Compound & Space group & Case & Functional & Remark & Result \\
\hline
demicheleite-(Cl) (BiSCl) & - & neutral argon interstitial defect, 24-atom supercell, referenced to the pure elements & r2SCAN+D4 & doubtful: it includes the strain energy of another functional's geometry & defect formation enthalpy ΔH$_f$ 1.9 eV \\
tetragonal Ta$_5$Rh intermetallic & P4/mmm & (110) facet, film 6.9 angstroms in thickness & HSE06 hybrid DFT & - & calculated energy band gap 0.0 eV \\
trigonal ThPtAl intermetallic & P31m & - & r2SCAN meta-GGA & - & density of states within about 0.4 eV of the Fermi energy 0.450 states/eV per atom \\
LuRhSn & P31m & Pt substituting for Rh (next to 6 Lu and 3 Sn), 1 in 9 & MS-PBEl & - & density of states within about 0.4 eV of the Fermi energy 0.507 states/eV per atom \\